Calculated properties

We ran r2SCAN ΔSCF on r2SCAN+rVV10 geometries on a Zr atom (in a molecule with no bond to the surface; bonded to 3 N and 5 C) of intact adsorbed ZrCp(NMe2)3 on Si3N4(0001) (β phase, NH2: 6.0 nm⁻², NH: 6.0 nm⁻²) (at a coverage of 0.67/nm²) (remark: not checked against measurements; less sure for a transition metal in a compound) and found that its Zr 3d5/2 core-level binding-energy shift relative to Zr bonded to 3 N and 5 C in gaseous ZrCp(NMe2)3 is -0.56 eV, its initial-state part of the Zr 3d5/2 shift (relative to Zr bonded to 3 N and 5 C in gaseous ZrCp(NMe2)3) is 0.19 eV and its final-state (screening) part of the Zr 3d5/2 shift (relative to Zr bonded to 3 N and 5 C in gaseous ZrCp(NMe2)3) is -0.75 eV. We ran r2SCAN ΔSCF on r2SCAN+rVV10 geometries on a Zr atom (bonded to 4 Cl, and to 2 F of the surface) of intact adsorbed ZrCl4 on amorphous HfO2 surface with F at an areal density of 6.7 atoms/nm² (at a coverage of 0.84/nm²) (remark: not checked against measurements; one small patch, and a learned potential made the glass; the surface is metastable, as it has a lower form; a bond of the surface opens; less sure for a transition metal in a compound) and found that its ΔBE(Zr 3d5/2) vs. gas-phase ZrCl4 (reference Zr bonded to 4 Cl) is -0.47 eV, its Zr 3d5/2 XPS shift due to initial-state effects, relative to Zr with 4 bonded Cl neighbors in ZrCl4 vapor is 0.65 eV and its Zr 3d5/2 final-state shift (screening part only) vs. Zr bonded to 4 Cl in ZrCl4(g) is -1.12 eV. When a surface Zr atom (bonded to H and 6 O; 1.2 Å below the adsorbate-free surface's top heavy atom) beside intact adsorbed Si2H6 on hydroxylated monoclinic ZrO2(-111), with 4.5 bridging OH per nm² (coverage 0.75 per nm²) is calculated with r2SCAN ΔSCF on r2SCAN+rVV10 geometries (remark: its lab check passed, but had no case like this; a bond of the surface opens; less sure for a transition metal in a compound), the binding energy offset of the zirconium 3d5/2 photoemission peak from the substrate's own peak is 0.03 eV, the initial-state contribution to the Zr 3d5/2 core-level shift relative to the substrate peak is 0.10 eV and the Zr 3d5/2 core-level shift from the substrate line (final-state part only) is -0.07 eV. When a Zr atom (bonded to 4 N, and to O of the surface) of intact adsorbed Zr(NMe2)4 on OH-terminated 4H-SiC(0001) (one OH per surface Si atom) (at a coverage of 1.02/nm²) is calculated with PBEsol ΔSCF on r2SCAN+rVV10 geometries (remark: not checked against measurements; an idealized termination; at best metastable, as a reacted form is lower; less sure for a transition metal in a compound), the Zr 3d5/2 chemical shift relative to Zr bonded to 4 N in gaseous Zr(N(CH3)2)4 is 0.11 eV.